Simulation summary

* InAlB2SbP3 (space group Pmm2): BLYP (remark: doubtful: it includes the strain energy of another functional's geometry) excess enthalpy over a mechanical mixture of Pmm2 InAlB2P4 and Pmm2 InAlB2Sb4 41.47 meV/atom
* InAlB2Sb2P2 (space group Pmm2): PET-MAD-S 1.6 (machine-learned potential) (remark: doubtful: the cell and its end members may not have kept one structure) excess enthalpy over a mechanical mixture of Pmm2 InAlB2P4 and Pmm2 InAlB2Sb4 51.98 meV/atom